First-principles data

Calculations on Cd substituting for Al in NbNi2Al [P63/mmc] (1 in 8) with HSEsol (remark: doubtful: the average over energy may be far from the value at the Fermi level itself, and can even change the other way) yield a density of states N(E) averaged over approximately EF ± 0.4 eV of 0.351 states/eV per atom.
With hybrid DFT (HSE06), we obtain for BaAuAl2Ge [I4mm, tetragonal] (remark: doubtful: it includes the strain energy of another functional's geometry) a heat of formation of -0.58 eV atom⁻¹.
With DFT (r2SCAN), we obtain for Cd2HgTe3 [Cmc21, orthorhombic] an average bond length from Hg to its 4 closest atoms of 2.849 Å.
With HSEsol, we obtain for the (010) surface of Al4PAsSb2 [Cm, monoclinic] (film 10.4 angstroms in thickness) a theoretical Eg^dir of 1.396 eV.
Calculations on LaMnTiGe2 [I-4m2, tetragonal] with MACE-MPA-0 (machine-learned potential) yield a lowest zone-center optical phonon frequency (negative if imaginary) of 107.0 cm-1.
With r2SCAN-L, we obtain for Ag replacing Pt (Ag_Pt) in delafossite PtCoO2 (1/7 substitution) (remark: doubtful: it includes the strain energy of another functional's geometry) a substitution energy of 0.62 eV.
Calculations on gray tin (Sn) with DFT (PBEsol) yield a density of states N(E) averaged over approximately EF ± 0.4 eV of 0.090 states/eV per atom.
Calculations on Ga substituting for Sn in Sr4SnO6 [R-3c] (1 in 4) with r2SCAN+rVV10 yield a total magnetic moment per cell of 1 μB and a max. atomic spin moment ms of 0.131 μB.
With DSH+SOC, we obtain for Cu replacing Li (Cu_Li) (site 1 of 2) in Li3HTeO4 [P21/m, monoclinic] (1/12 substitution) a theoretical widest band gap in the vicinity of the Fermi level of 5.571 eV and a theoretical E_LUMO − E_HOMO of 5.571 eV.
Calculations on LaPd2Au [Pmma, orthorhombic] with MACE-MPA-0 (machine-learned potential) (remark: without LO-TO splitting) yield a highest Γ-point phonon frequency of 197 cm-1.
Calculations on a (0001) slab of MoRu2 (approximately 13 Å thick, with Fe on the outermost Ru sites) with DFT-LDA yield a net magnetic moment μ of 0.72 Bohr magnetons per atom.
Calculations on the (100) surface of LaVNiP2 [I-4m2, tetragonal] (film 5.7 angstroms in thickness) with r2SCAN+rVV10 yield a net magnetic moment μ of 0.38 Bohr magnetons per atom.
With DFT (r2SCAN), we obtain for Y4Ni4Ga [C2/m] a heat of formation of -0.48 eV atom⁻¹.
With hybrid DFT (HSE06), we obtain for the (001) surface of Pt2Cu [I4/mmm, tetragonal] (film 22.3 angstroms in thickness) a work function of 5.86 eV.
Calculations on Pd replacing Ag (Pd_Ag) (site 2 of 3) in Ag3Cu5 [P4mm, tetragonal] (1/12 substitution) with DFT (r2SCAN) yield a substitution energy of -0.64 eV.
With DFT (r2SCAN), we obtain for Pb substituting for Sb in Mg2RhCoSb2 [C2/c] (1 in 8) a density of states N(E) averaged over approximately EF ± 0.4 eV of 0.467 states/eV per atom, a DOS spin polarization near EF of 1.18 %, a total magnetic moment per cell of 4.564 μB and a max. atomic spin moment ms of 1.249 μB.
With BEEF-vdW, we obtain for the (110) surface of CoCuInBi [Pmc21, orthorhombic] (film 6.4 angstroms in thickness) (remark: doubtful: it includes the strain energy of another functional's geometry) an E_surf of 0.43 J/m².
With DFT (PBEsol), we obtain for InNiGe [F-43m, cubic] a density of states N(E) averaged over approximately EF ± 0.4 eV of 0.375 states/eV per atom.
Calculations on Ru2CoCuAl4 [P4mm, tetragonal] with hybrid DFT (HSE06) yield a theoretical VBM–CBM gap of 0.00 eV.
Calculations on UFe5Si3 [P4/mmm] with DFT (r2SCAN) (remark: doubtful) yield a density of states N(E) averaged over approximately EF ± 0.4 eV of 0.629 states/eV per atom, a DOS spin polarization near EF of -27.11 % and a max. atomic spin moment ms of 2.652 μB.
Calculations on FrICl2 [R-3m, rhombohedral] with AM05 yield a theoretical widest band gap in the vicinity of the Fermi level of 2.220 eV and a theoretical E_LUMO − E_HOMO of 2.220 eV.
Calculations on Sc2FeSiGe [C2/m, monoclinic] with DFT (PBEsol) yield a bulk modulus B0 of 124 GPa.
With r2SCAN+rVV10, we obtain for Ni3P [P1, triclinic] a density of states N(E) averaged over approximately EF ± 0.4 eV of 0.603 states/eV per atom.
Calculations on Ta replacing Ti (Ta_Ti) in HfTiIr2Co2Zn2 [P-4m2, tetragonal] (1/4 substitution) with DFT (PBEsol) yield a density of states N(E) averaged over approximately EF ± 0.4 eV of 0.462 states/eV per atom.